We ran HSE06+D3(BJ) on monoclinic BiInS$_2$Te (Pm, no. 6) and found that its formation energy is -0.48 eV per atom.
We ran HSE on monoclinic Pb$_4$Se$_5$Sr$_2$Te (C2, no. 5) and found that its hole mass (harmonic mean over directions) is 0.241 m_e and its energy of mixing from SrPb2Te3 and SrPb2Se3 in the Immm structure is 9.848 meV/atom.
When a neutral Nb-on-Zr antisite (site 2 of 2) in Hf2Zr5NbN8 (P2/m) (32-atom cell) is calculated with r2SCAN+D3(BJ), the density of states within about 0.4 eV of the Fermi level is 0.321 states/eV per atom.
When rhombohedral AlInSe$_3$ (R3m, no. 160) is calculated with r2SCAN+D3(BJ), the bulk modulus is 37 GPa.
We ran r²SCAN on B substituting for Zn (site 2 of 4) in Zn4S3Se (Pmc21) (1 in 16) (remark: doubtful: the moment doesn't fit the electron count, so bands are partly filled on this k-mesh) and found that its net spin moment of the cell is 0.630 μB and its largest spin moment on one atom is 0.123 μB.
When the Ru$_{\mathrm{Pt}}$ defect in L12 Cu$_3$Pt (1 in 8) is calculated with WC, the density of states within about 0.4 eV of the Fermi level is 0.604 states/eV per atom, the net spin moment of the cell is 0.008 μB and the largest spin moment on one atom is 0.005 μB.
When ZnMoN2 (P63/mmc) is calculated with GGA-PBEsol, the formation energy is -0.41 eV per atom.
When tetragonal Au$_3$CuLi$_{16}$ (I4/m, no. 87) is calculated with HSE (remark: doubtful: it includes the strain energy of another functional's geometry), the formation energy is -0.22 eV per atom.
When trigonal AlGeP (P3m1, no. 156) is calculated with r²SCAN, the lattice constant a is 3.919 Å and the lattice constant c is 9.624 Å.
We ran HSE on Cr6SnSi (Pm-3) and found that its volume is 12.4 Å³ per atom.
We ran r2SCAN+rVV10 on tetragonal Al$_4$NiRh$_2$Ru (110) (P4mm, no. 99) (4.2 Å film) and found that its density of states within about 0.2 eV of the Fermi level is 0.623 states/eV per atom.
When tetragonal Co$_4$Cu (110) (I4/m, no. 87) (11.7 Å film) is calculated with HSE (remark: doubtful: it includes the strain energy of another functional's geometry), the surface energy is 1.82 J/m².
We ran r2SCAN+rVV10 on α-O$_4$TeV (001) (18.1 Å film) and found that its largest spin moment on one atom is 0.846 μB.
When Gd substituting for Nb in Mg3Nb6O11 (P-3m1) (1 in 12) is calculated with HSE (remark: doubtful), the net spin moment of the cell is 6 μB and the largest spin moment on one atom is 6.815 μB.
When tetragonal Al$_2$LuRu$_4$Sc$_5$ (I4/mmm, no. 139) is calculated with GGA-PBEsol, the density of states within about 0.4 eV of the Fermi level is 0.500 states/eV per atom and the energy of mixing from Sc3Ru2Al and Lu3Ru2Al in the P4/mmm structure is -1.311 meV/atom.
We ran GGA-PBEsol on tetragonal Br$_4$Cs$_2$Mg (I4/mmm, no. 139) and found that its mean electronic relative permittivity is 3.082, its long-wavelength refractive index (mean over directions) is 1.755 and its birefringence (extraordinary less ordinary index) is -0.024.
We ran HSE on hexagonal AgF (10$\bar{1}$0) (P6$_3$/mmc, no. 194) (10.6 Å film) and found that its ionization potential is 6.17 eV.
We ran r²SCAN on the Ni$_{\mathrm{In}}$ defect (11-fold site) in trigonal In$_3$Pt$_2$ (P$\bar{3}$m1, no. 164) (1 in 18) and found that its lattice constant a is 4.552 Å, its lattice constant c is 5.524 Å, its mean distance from the doped site to its 11 nearest neighbours is 2.921 Å and its change in volume per atom is -1.448 %.
We ran optB88-vdW on monoclinic Cr$_5$MgSe$_5$Te$_3$ (Cm, no. 8) (remark: doubtful: it includes the strain energy of another functional's geometry) and found that its energy of mixing from MgCr5Te8 and MgCr5Se8 in the F-43m structure is 3.939 meV/atom.
We ran LDA on tetragonal AgAlLa$_4$ (110) (P4/mmm, no. 123) (10.9 Å film) and found that its work function is 3.34 eV.
We ran r²SCAN on rhombohedral Cd$_4$MgTe$_5$ (R3m, no. 160) and found that its mean electron effective mass is 0.11 electron masses.
We ran GGA-PBEsol on orthorhombic Na$_2$PRb (Pmmn, no. 59) and found that its bulk modulus is 17 GPa.
When orthorhombic BiCoO$_3$ (Pnma, no. 62) is calculated with PBEsol+DMFT, the largest lasting moment of a d shell in the paramagnet is 0.885 μB and the largest instantaneous moment of a d shell is 1.369 μB.
We ran r2SCAN+SOC on tetragonal Ag$_2$InY$_3$ (110) (P4/mmm, no. 123) (5.1 Å film) (remark: doubtful: it includes the strain energy of another functional's geometry) and found that its surface energy is 1.06 J/m².
We ran rVV10 on Mo4ReS9Te (Cm) and found that its net magnetic moment is 0.03 μB per atom.
When the Cl$_{\mathrm{O}}$ defect in corundum-type O$_3$V$_2$ (R$\bar{3}$c, no. 167) (1 in 24) is calculated with r²SCAN (remark: doubtful), the largest spin moment on one atom is 1.632 μB.
We ran SG4 on a neutral In vacancy in AgCu3In (P-1) (30-atom cell, from the pure elements) (remark: doubtful: it includes the strain energy of another functional's geometry) and found that its formation energy is 1.73 eV.
When Cd4ZnHgS6 (Cm) is calculated with LDA, the volume is 22.9 Å³ per atom.
We ran r2SCAN+SOC on hexagonal Ca$_3$In$_3$Pt$_2$ (10$\bar{1}$0) (P$\bar{6}$2m, no. 189) (12.7 Å film) and found that its work function is 3.00 eV.
We ran HSE on the Ta$_{\mathrm{Nb}}$ defect in cubic K$_2$NbO$_6$Sn (Fm$\bar{3}$m, no. 225) (1 in 4) (remark: doubtful: it includes the strain energy of another functional's geometry) and found that its substitution energy is -0.75 eV.
When orthorhombic CdPb$_2$SSe$_2$ (Imm2, no. 44) is calculated with OFR2 (remark: doubtful), the mean electron effective mass is 0.18 electron masses.
We ran r²SCAN on orthorhombic SiTaW (Pnma, no. 62) and found that its lattice constant a is 6.760 Å, its lattice constant b is 3.396 Å and its lattice constant c is 8.046 Å.